Simulation summary

formula, space group, theory, formation enthalpy [eV atom⁻¹]
cubic GeHf3O8, Pm-3m, MACE-MPA-0 (machine-learned potential), -3.00